Calculated properties

[HSE06 on r2SCAN geometries] low-density a-InGaZnO4 (ρ = 5.24 g/cm³), O atom (bonded to 2 In and 1 Ga; 3.17 Å from the defect) at interstitial H (charge -1; as a hydroxyl; nearest metals Zn at 2.5 Å, In at 2.5 Å, In at 2.6 Å, Zn at 2.6 Å and In at 3.6 Å) (remark: such values missed their lab check; a learned potential made the glass; metals trap two of the electrons, and in HSE06 such forms are almost never as stable as charge +1; includes a lasting rearrangement of the glass): ¹⁷O quadrupole coupling constant (C_Q) = 5.03 MHz
[LAK on r2SCAN geometries] amorphous Ga2O3, O atom (neighbours Ga at 1.95 Å (which has 4 O), Ga at 1.95 Å (3 O), Ga at 1.96 Å (5 O); 2.04 Å from the defect) at an O vacancy holding one H (charge -1; as H on metal; the missing O was bonded to 3 Ga; nearest metals Ga at 1.7 Å, Ga at 1.8 Å, Ga at 2.5 Å, Ga at 3.0 Å and Ga at 3.7 Å) (remark: such values missed their lab check; a learned potential made the glass; metals trap two of the electrons, and in HSE06 such forms are almost never as stable as charge +1): ¹⁷O quadrupole coupling constant (C_Q) = 5.98 MHz, η (EFG) = 0.38
[HSE06 on r2SCAN geometries] amorphous In-Ga-Zn-O (In:Ga:Zn = 1:3:6), O atom (bonded to 2 Ga and 1 Zn; 3.86 Å from the defect) at an O vacancy holding one H (charge -1; as H on metal; the missing O was bonded to 2 Ga and 1 Zn; nearest metals Ga at 1.8 Å, Zn at 2.0 Å, Ga at 2.4 Å, Zn at 2.5 Å and Zn at 3.1 Å) (remark: such values missed their lab check; a learned potential made the glass; it may ionize in a larger cell; metals trap two of the electrons, and in HSE06 such forms are almost never as stable as charge +1): ¹⁷O quadrupole coupling constant (C_Q) = 5.77 MHz
[HSE06 on r2SCAN geometries] amorphous In-Ga-Zn-O (In:Ga:Zn = 4:1:1), O atom (bonded to 3 In and 1 Ga; 2.61 Å from the defect) at an O vacancy holding two H (charge +2; as one H on metal and a hydroxyl; the missing O was bonded to 3 In and 1 Zn; nearest metals Zn at 1.9 Å, In at 2.1 Å, In at 2.2 Å, In at 2.4 Å and In at 3.6 Å) (remark: such values missed their lab check; a learned potential made the glass): ¹⁷O quadrupole coupling constant (C_Q) = 2.90 MHz
[LAK on r2SCAN geometries] amorphous Ga-Zn oxide (Ga:Zn = 1:1), O atom (bonded to 2 Ga and 1 Zn; 2.72 Å from the defect) at an O vacancy holding two H (charge +2; as one H on metal and a hydroxyl; the missing O was bonded to 2 Ga and 1 Zn; nearest metals Ga at 1.7 Å, Ga at 2.1 Å, Zn at 2.2 Å, Zn at 3.3 Å and Zn at 3.5 Å) (remark: such values missed their lab check; a learned potential made the glass): ¹⁷O quadrupole coupling constant (C_Q) = 4.57 MHz
[r2SCAN with semicore states] a-InGaO (In:Ga = 3:1), O atom (bonded to 4 In at 2.10 to 2.43 Å), melt-quench model no. 1, without defects (remark: such values missed their lab check; a learned potential made the glass; the sign means little, as η is near 1): ¹⁷O quadrupole coupling constant (C_Q) = 3.01 MHz
[r2SCAN meta-GGA] amorphous In2O3 (a-In2O3), O atom (bonded to 4 In at 2.15 to 2.32 Å), melt-quench model no. 1, without defects (remark: such values missed their lab check; a learned potential made the glass; the sign means little, as η is near 1): ¹⁷O quadrupole coupling constant (C_Q) = -1.36 MHz, η (EFG) = 0.94
[r2SCAN meta-GGA] amorphous In-Ga-Zn oxide (In:Ga:Zn = 2:1:1), O atom (neighbours Ga at 1.91 Å (which has 5 O), In at 2.08 Å (4 O), In at 2.25 Å (6 O), In at 2.43 Å (5 O); 3.39 Å from the defect) at an O vacancy holding one H (charge +1; as H on metal; the missing O was bonded to 3 In and 1 Zn; nearest metals In at 1.9 Å, In at 2.2 Å, In at 2.3 Å, Ga at 3.5 Å and Zn at 3.5 Å) (remark: such values missed their lab check; a learned potential made the glass; includes a lasting rearrangement of the glass): ¹⁷O quadrupole coupling constant (C_Q) = -2.62 MHz, η (EFG) = 0.39
[HSE06 on r2SCAN geometries] a-GaZnO (Ga:Zn = 5:1), O atom (bonded to 1 Ga and 2 Zn; 3.20 Å from the defect) at interstitial H (charge +1; as a hydroxyl; nearest metals Zn at 2.4 Å, Ga at 2.6 Å, Ga at 2.6 Å, Zn at 2.8 Å and Zn at 2.8 Å) (remark: such values missed their lab check; a learned potential made the glass): ¹⁷O quadrupole coupling constant (C_Q) = 5.36 MHz
[r2SCAN with semicore states] amorphous In-Ga-Zn-O (In:Ga:Zn = 10:1:1), O atom (bonded to 4 In at 2.09 to 2.25 Å), melt-quench model no. 3, without defects (remark: such values missed their lab check; a learned potential made the glass): ¹⁷O quadrupole coupling constant (C_Q) = -2.81 MHz
[LAK on r2SCAN geometries] amorphous In-Ga-Zn-O (In:Ga:Zn = 3:2:1), O atom (bonded to 1 In, 1 Ga and 1 Zn; 3.13 Å from the defect) at an O vacancy holding one H (charge +1; as H on metal; the missing O was bonded to 2 In and 1 Zn; nearest metals In at 1.9 Å, Zn at 2.3 Å, In at 2.6 Å, Ga at 2.9 Å and Ga at 3.3 Å) (remark: such values missed their lab check; a learned potential made the glass; includes a lasting rearrangement of the glass): ¹⁷O quadrupole coupling constant (C_Q) = -5.27 MHz
[r2SCAN meta-GGA] a-GaZnO (Ga:Zn = 1:2), O atom (bonded to 2 Ga and 2 Zn; to 2 Ga and 1 Zn without the defect; 2.66 Å from the defect) at an O vacancy holding two H (charge 0; as two H on metals; the missing O was bonded to 2 Ga and 1 Zn; nearest metals Ga at 1.8 Å, Zn at 2.0 Å, Zn at 2.5 Å, Zn at 2.6 Å and Zn at 3.5 Å) (remark: such values missed their lab check; a learned potential made the glass; includes a lasting rearrangement of the glass): ¹⁷O quadrupole coupling constant (C_Q) = 3.75 MHz, η (EFG) = 0.64